Simulation summary

[r²SCAN] Y2Ag in Pnma: shortest Y–Ag bond length = 2.90 Å